Simulation summary

Hg1 In6 Te4 [P-1, no. 2], (110) facet, 4.0 Å thick film; r2SCAN; VBM depth below vacuum: 4.84 eV
ordered In0.75Ga0.25Te0.5Se0.5, 2D sheet; SCAN (remark: doubtful); VBM depth below vacuum: 5.85 eV